First-principles data

1. amorphous oxide with a metal composition of In:Ga:Zn = 1:3:6, Zn atom (bonded to 4 O; 3.81 Å from the defect) at interstitial H (charge -1; as a hydroxyl; nearest metals Zn at 2.4 Å, Ga at 2.4 Å, Ga at 2.6 Å, Ga at 2.8 Å and Zn at 3.1 Å): DFT-r2SCAN (remark: not checked against measurements; a learned potential made the glass; metals trap two of the electrons, and in HSE06 such forms are almost never as stable as charge +1; without the cell's charged background, about 0.2 eV higher per unit of positive charge; with the core hole its sign may differ) Zn 1s binding energy shift in the initial-state approximation, relative to the Zn mean in the pristine film -0.14 eV, initial-state ΔBE(Zn 1s) vs. the same atom without the defect 0.13 eV
2. (0001) face of bare rhenium, ordered monolayer of the phosphonic acid C10H6F17O3P (R-PO(OH)2 → RPO3H* + ½ H2, R = 1H,1H,2H,2H-perfluorodecyl), molecules packed at 2.54 per nm², 1 to a cell: BEEF-vdW on rev-vdW-DF2 geometries (remark: this kind of calculation missed its lab check; such changes were mostly too negative) work function shift relative to the uncoated surface -0.34 eV
3. chlorinated m-HfO<sub>2</sub>(-111), Cl areal density 9.2 × 10¹⁴ cm⁻², ligand transfer Cl* + CF3COOH → CF3COO* + HCl, which hands CF3COO to a top Hf atom (originally bonded to 4 O and 3 Cl), 1.31 nm^2 surface supercell: transition-state theory on r2SCAN+rVV10 (remark: this method missed its lab check on barriers; a lower path may exist; includes the strain of a crowded layer) log10 of the pseudo-first-order rate constant in s⁻¹ per free site, from the gas at 1 Torr and 150 °C -9.7, log10 of the pseudo-first-order rate constant in s⁻¹ per free site, from the gas at 1 Torr and 250 °C -7.8, log10 of the pseudo-first-order rate constant in s⁻¹ per free site, from the gas at 1 Torr and 350 °C -6.6, lg(k/s⁻¹) at 150 °C, reactant already adsorbed -3.6, lg(k/s⁻¹) at 250 °C, reactant already adsorbed -0.7, lg(k/s⁻¹) at 350 °C, reactant already adsorbed 1.3
4. OH-terminated α-cristobalite SiO<sub>2</sub>(101) bearing 4.9 single Si–OH groups per square nanometer, surface O atom (bonded to Si, and to Ni of the adsorbate; accepting an H bond from O; level with the adsorbate-free surface's top heavy atom) beside the adsorbed product of the step O-Ni(C5H5)* + H2S → O-Ni(SH)* + CpH (earlier: NiCp2 binds at O-H and loses Cp as CpH), surface concentration Γ = 0.61 nm⁻²: r2SCAN on r2SCAN+rVV10 geometries (remark: the product may have lower forms) Bader atomic charge q(O) in the electronic ground state -1.42 e, Bader charge of O with the core hole (hole charge included) -0.83 e, spin magnetic moment localised on the oxygen site in the ground state (GS) 0.11 Bohr magnetons, O local spin moment in the core-ionized state 0.01 Bohr magnetons